Calculations on V<sub>2</sub>GaO<sub>5</sub> (C2/c, monoclinic) with r²SCAN+U yield a largest altermagnetic splitting of 0.40 eV, a mean altermagnetic splitting of 0.095 eV and a lead of the best altermagnetic order over the best other of 3.5 meV per magnetic atom.
Calculations on Cu3Be2O5 (P42/mmc) with r²SCAN+U yield a largest altermagnetic splitting of 0.97 eV and a mean altermagnetic splitting of 0.339 eV.